Calculated properties

the reaction MoO2Br2* → MoOBr2* + O* on Mo(110) precovered with 10.7 Si per nm², 1.12 nm² cell by harmonic transition-state theory on optB88-vdW//rev-vdW-DF2 (remark: the same calculation in rev-vdW-DF2 missed its lab check on clean surfaces' barriers; an adsorbed state may be short-lived; may be too fast, as any rise to the separated fragments isn't counted) → log10 k$_{f}$(200 °C) in s⁻¹ 5.7, log10 k$_{f}$(300 °C) in s⁻¹ 7.0, log10 k$_{f}$(400 °C) in s⁻¹ 7.8
ALD surface step HI* + F* → HF* + I* on Ru(0001) with 11.8 nm⁻² of preadsorbed F, lateral cell area: 1.02 nm² by harmonic transition-state theory on RPBE//rev-vdW-DF2 (remark: the barrier may be far too high, as the top wasn't joined to the reactant; a lower path, on which other bonds change too, may exist; no saddle, as the path falls straight to the products) → log10(k$_{f}$/s⁻¹) at 200 °C, per site at unit coverages 5.9, log10(k$_{f}$/s⁻¹) at 300 °C, per site at unit coverages 7.0, log10(k$_{f}$/s⁻¹) at 400 °C, per site at unit coverages 7.8
the reaction Al(CH3)3* + CuI* → Al(CH3)3I* + Cu* on Al/Cu-terminated θ-CuAl2(101) by harmonic transition-state theory on RPBE//rev-vdW-DF2 (remark: the surface itself rearranges; no saddle was found on the path; further bonds break past the saddle) → log10(k$_{f}$/s⁻¹) at 200 °C, per site at unit coverages 8.8, log10(k$_{f}$/s⁻¹) at 300 °C, per site at unit coverages 9.5, log10(k$_{f}$/s⁻¹) at 400 °C, per site at unit coverages 10.1, log10 of the site-normalized backward rate constant in s⁻¹ at unit coverages, 300 °C 9.8
MoO$_{2}$Cl$_{2}$(ads) → MoOCl$_{2}$(ads) + O(ads) on Si-terminated Mo$_{3}$Si(110), CH$_{3}$-precovered at 7.4 nm⁻², lateral cell area: 1.35 nm² by harmonic transition-state theory on r²SCAN+rVV10//rev-vdW-DF2 (remark: the same calculation in rev-vdW-DF2 missed its lab check on clean surfaces' barriers; the surface itself rearranges; the layer rearranges into a higher form than its reference, and a lower one may exist; the layer has a lower arrangement that the search missed; the barrier may be far too high, as the path may not begin at the reactant's lowest pose; the barrier may be far too high, as the top wasn't joined to the reactant; no saddle, as the path falls straight to the products; may be too fast, as any rise to the separated fragments isn't counted) → log10 k$_{f}$(200 °C) in s⁻¹ 4.2, log10 k$_{f}$(300 °C) in s⁻¹ 5.6, log10 k$_{f}$(400 °C) in s⁻¹ 6.6